Simulation summary

Calculations on Ba3In2Te6 in C2/c with r2SCAN+rVV10 yield an energy above hull of 52 meV/atom, a cohesive energy of 3.78 eV/atom, a density of 5.50 g/cm³ and a formation energy with spin-orbit coupling of -1.322 eV/atom.
Calculations on RbCuH$_{2}$ in Fd$\bar{3}$m, no. 227 with r2SCAN yield a computed band gap of 2.37 eV.
Calculations on Fe$_{3}$Ni$_{3}$Al$_{2}$ in Pmmm, no. 47 with r2SCAN yield a magnetisation of 1.19 T and a spin polarisation at Fermi level of -51 %.
Calculations on CaFeAl4 in Pmma with r2SCAN yield a nearest neighbours (Fe–Al) of 2.35 Å and a nearest neighbours (Ca–Fe) of 3.00 Å.
Calculations on Ca$_{3}$Ga$_{4}$Ge$_{2}$ in C2/m, no. 12 with r2SCAN yield a unscreened plasma energy of free electrons of 3.00 eV, a least unscreened plasma energy over polarisations of 2.66 eV, a lowest plasmon of 13.53 eV, a sunlight absorbed by an opaque piece of 55 %, a daylight through a 10 nm film of 21 % and a width of hyperbolic range of 0.00 eV.
With r2SCAN, we obtain for Au$_{5}$Zn$_{4}$Sn in P4/mmm, no. 123 a states at the Fermi level per eV per atom of its element (Au 5d) of 0.058, a states at the Fermi level per eV per atom of its element (Zn 3d) of 0.005, a states at the Fermi level per eV per atom of its element (Sn 5s) of 0.098 and a states at the Fermi level per eV per atom of its element (Sn 5p) of 0.36.
With r2SCAN, we obtain for the Mössbauer hyperfine parameters of 237Np in LiNpBr$_{6}$ in R$\bar{3}$, no. 148 an isomer shift against NpAl2 (Np) of -17 mm/s.
Calculations on La$_{2}$Rh$_{2}$Zn$_{15}$ in R$\bar{3}$m, no. 166 with r2SCAN yield an elastic constant (C11) of 166 GPa, an elastic constant (C12) of 55.9 GPa, an elastic constant (C13) of 63.1 GPa, an elastic constant (C33) of 145 GPa, an elastic constant (C44) of 37.2 GPa and an elastic constant (C14) of -2.4 GPa.
Calculations on Ca$_{3}$BN$_{3}$ in P6$_{3}$/m, no. 176 with r2SCAN yield a distance to the next valence band of 0.15 eV.
Calculations on SrAuIn$_{2}$Ge in I4mm, no. 107 with r2SCAN yield a states at Fermi level with spin-orbit coupling of 0.22 per eV per atom.
With r2SCAN, we obtain for Zr6NiSn2 in P-62m an elastic constant (C11) of 197 GPa, an elastic constant (C12) of 67.8 GPa, an elastic constant (C13) of 94.5 GPa, an elastic constant (C33) of 145 GPa and an elastic constant (C44) of 74.5 GPa.
With r2SCAN+rVV10, we obtain for Tl$_{6}$IBr$_{5}$ in C2/m, no. 12 a volume of 36.9 Å³ per atom.
Calculations on RbBiHgF$_{6}$ in P312, no. 149 with r2SCAN yield a nearest neighbours (Bi–F) of 2.27 Å, a nearest neighbours (Hg–F) of 2.32 Å and a nearest neighbours (Rb–F) of 2.85 Å.
With r2SCAN+rVV10, we obtain for RbUOS$_{2}$ in P2$_{1}$/m, no. 11 a mean Bader charge (Rb) of 0.85 e, a mean Bader charge (U) of 2.38 e, a mean Bader charge (O) of -1.05 e and a mean Bader charge (S) of -1.09 e.
Calculations on strontium molybdate(IV) in P4/mmm, no. 123 with r2SCAN+U yield a quadrupole coupling size (Mo) of 1.29 MHz and a highest NQR line (Mo) of 0.386 MHz.
Calculations on ordered YSe$_{0.2}$S$_{0.8}$ in C2/m, no. 12 with r2SCAN yield a plasma frequency of 5.14 eV, a rms Fermi velocity of 7.06 ×10⁵ m/s, a resistivity times mean free path of 14.1 ×10⁻¹⁶ Ω m², a lowest plasma frequency of 4.47 eV, a highest plasma frequency of 5.53 eV and a resistivity times mean free path along best axis of 12.6 ×10⁻¹⁶ Ω m².